DFT results

Si0.5Ge0.5(100)-(2×1) with the dangling bond of each dimer atom saturated by one H, reaction Ge2H6 → GeH2(GeH3)* + H* (opening one of the surface's Si-Ge bonds), lateral cell area: 1.22 nm² by r²SCAN+rVV10 (remark: one random arrangement of the alloy) → length of the new Ge-Ge bond in the product 2.42 Å, length of the new H-Si bond in the product 1.49 Å